Zr3Co3Ga (Cmcm) was studied in r2SCAN with the coupling to phonons, where its electronic specific heat coefficient γ calculated with r2SCAN equals 16.10 mJ/(mol K²).
Within r2SCAN with the coupling to phonons, HfP (Fm-3m) is found to have an electronic specific heat coefficient γ calculated with r2SCAN of 3.47 mJ/(mol K²).
Sc2Pt3Ga5 (Cmc21) was studied in r2SCAN with the coupling to phonons, where its electronic specific heat coefficient γ calculated with r2SCAN equals 14.63 mJ/(mol K²).
Within r2SCAN with the coupling to phonons, HfZr3 (P63/mmc) is found to have an electronic specific heat coefficient γ calculated with r2SCAN of 8.98 mJ/(mol K²).
Within r2SCAN with the coupling to phonons, LiSc2O3 (Immm) is found to have an electronic specific heat coefficient γ calculated with r2SCAN of 5.15 mJ/(mol K²).
Within r2SCAN with the coupling to phonons, CaCoSi2 (P21/m) is found to have an electronic specific heat coefficient γ calculated with r2SCAN of 3.68 mJ/(mol K²).
Within r2SCAN with the coupling to phonons, Zr4C2O (C2/m) is found to have an electronic specific heat coefficient γ calculated with r2SCAN of 8.13 mJ/(mol K²).
Within r2SCAN with the coupling to phonons, Y3Au7Ga4 (C2/m) is found to have an electronic specific heat coefficient γ calculated with r2SCAN of 24.36 mJ/(mol K²).
Li4SrAl (P6/mmm) was studied in r2SCAN with the coupling to phonons, where its electronic specific heat coefficient γ calculated with r2SCAN equals 12.07 mJ/(mol K²).
Ni4Si (I4/m) was studied in r2SCAN with the coupling to phonons, where its electronic specific heat coefficient γ calculated with r2SCAN equals 11.45 mJ/(mol K²).
Cu6Zn2Ge (Cmcm) was studied in r2SCAN with the coupling to phonons, where its electronic specific heat coefficient γ calculated with r2SCAN equals 8.42 mJ/(mol K²).
LaNbSi3 (P63/mmc) was studied in r2SCAN with the coupling to phonons, where its electronic specific heat coefficient γ calculated with r2SCAN equals 12.74 mJ/(mol K²).
Sc2Zr3N4 (C2/m) was studied in r2SCAN with the coupling to phonons, where its electronic specific heat coefficient γ calculated with r2SCAN equals 11.66 mJ/(mol K²).
ThNbSi3 (P63/mmc) was studied in r2SCAN with the coupling to phonons, where its electronic specific heat coefficient γ calculated with r2SCAN equals 4.58 mJ/(mol K²).
Sr2CaSn5 (Cmcm) was studied in r2SCAN with the coupling to phonons, where its electronic specific heat coefficient γ calculated with r2SCAN equals 10.29 mJ/(mol K²).
Within r2SCAN with the coupling to phonons, B2 CaPd is found to have an electronic specific heat coefficient γ calculated with r2SCAN of 1.77 mJ/(mol K²).